Calculated properties

Calculations on a parallel bilayer of InSe sliding from AbbA BccB to AbbA CaaC stacking (at -1% biaxial strain, sites lettered from the bottom, anions in capitals) with rev-vdW-DF2 (remark: the same calculation in r2SCAN+rVV10 missed its lab check; sensitive to the choice of valence shells) yield a width of a shear domain wall (Frenkel-Kontorova model) of 3.49 nm.

Calculations on a parallel-aligned WS₂ bilayer undergoing in-plane interlayer translation from AbA BcB to AbA CaC registry (under -4% biaxial strain, stacking listed bottom to top, anions in uppercase) with rev-vdW-DF2 (remark: the same calculation in r2SCAN+rVV10 missed its lab check; sensitive to the choice of valence shells) yield a width of a shear domain wall (Frenkel-Kontorova model) of 4.93 nm.

Calculations on bilayer PtSe₂ in antiparallel alignment as it slides from the AbC AcB to the AbC BaC configuration (under +2% biaxial strain, stacking listed bottom to top, anions in uppercase) with LDA (remark: the same calculation in r2SCAN+rVV10 missed its lab check) yield a width of a shear domain wall (Frenkel-Kontorova model) of 2.55 nm.

With r²SCAN+rVV10, we obtain for bilayer α-In₂Se₃ with oppositely polarized layers (tetrahedral sides inward) sliding from AcBbA BcCaB into AcBbA CaAbC registry (under -2% biaxial strain, stacking listed bottom to top, anions in uppercase) (remark: this method missed its lab check; a layer's own planes slip at some shifts, so it may keep its form only by symmetry) a width of a shear domain wall (Frenkel-Kontorova model) of 3.91 nm.